Calculated properties

trigonal TiV4MoO9 (01-12) (space group P321) / r2SCAN (remark: on the second side of (01−12), nearest to Mo and O) / barrier to splitting adsorbed H2 in r2SCAN: 0.38 eV / transition-state energy for splitting H2 in r2SCAN: -0.04 eV
monoclinic La3Sb2Se3 (001) (space group P21/m) / r2SCAN (remark: on (001), next to La and Se) / barrier to splitting adsorbed H2 in r2SCAN: 1.81 eV / barrier to splitting gaseous H2 in r2SCAN: 1.71 eV / energy of H2's fragments side by side in r2SCAN: 1.70 eV / transition-state energy for splitting H2 in r2SCAN: 1.71 eV
tetragonal SrRuGe3 (100) (space group I4mm) / r2SCAN (remark: on (100), next to Ru) / barrier to splitting adsorbed H2 in r2SCAN: 0.03 eV / transition-state energy for splitting H2 in r2SCAN: -0.73 eV / energy of H2's fragments side by side in r2SCAN: -0.80 eV
monoclinic NiCu4Zn (001) (space group C2) / r2SCAN (remark: on (001), nearest to Ni) / barrier to splitting adsorbed H2 in r2SCAN: 0.13 eV / transition-state energy for splitting H2 in r2SCAN: -0.31 eV / energy of H2's fragments side by side in r2SCAN: -0.69 eV
orthorhombic CaTiN2 (010) (space group Cmc21) / r2SCAN (remark: on (010), next to Ca and N) / barrier to splitting adsorbed H2 in r2SCAN: 0.06 eV / transition-state energy for splitting H2 in r2SCAN: -0.12 eV / energy of H2's fragments side by side in r2SCAN: -1.17 eV
K16Cd8OTe15 (space group P-1), (001) surface / r2SCAN (remark: on (001), next to K and O) / barrier to splitting adsorbed H2 in r2SCAN: 0.14 eV / barrier to splitting gaseous H2 in r2SCAN: 0.01 eV / energy of H2's fragments side by side in r2SCAN: -0.18 eV / transition-state energy for splitting H2 in r2SCAN: 0.01 eV
monoclinic Mg18Ni8ZnGaSb8Te12 (001) (space group Pm) / r2SCAN (remark: on the second side of (001), next to Ni) / barrier to splitting adsorbed H2 in r2SCAN: 0.01 eV / transition-state energy for splitting H2 in r2SCAN: -0.48 eV
TiAl3-type NbGa3 (112) / r2SCAN (remark: on (112), next to Nb) / barrier to splitting adsorbed H2 in r2SCAN: 0.25 eV / transition-state energy for splitting H2 in r2SCAN: -0.53 eV / energy of H2's fragments side by side in r2SCAN: -0.76 eV